DFT results

1. ruthenium in molybdenum at 650 K: r²SCAN free energy of segregation to grain boundaries -0.960 eV, segregation energy at the deepest site -1.435 eV, volume added per dissolved atom -1.913 Å³